{"formula": "Si", "case": "substitutional Ta dopant, charge 0, spin 1/2, about D2d symmetry, nucleus: Ta with 4 Si at 2.51 Å, part of the defect and with the most spin", "xc": "r2SCAN on HSE06 geometries", "remark": "transition-metal guests' couplings missed their lab check; the orbital term is left out, and may be large; the isotropic part lacks core polarization; in a test radical the isotropic part was over 25% off the all-electron value", "axial component b of the ¹⁸¹Ta hyperfine tensor (A∥ = A_iso + 2b) [MHz]": -26.8}